Simulation summary

DFT (r2SCAN) run on hexagonal AuC₂PZr₄ in P-6m2, hexagonal (remark: metallic, and in good metals electrons carry most of the heat) finished: minimum lattice thermal conductivity = 1.0 W/m-K
DFT (r2SCAN) run on tetragonal Fe₂GePY in I4mm, tetragonal (remark: metallic, and in good metals electrons carry most of the heat) finished: minimum lattice thermal conductivity = 1.0 W/m-K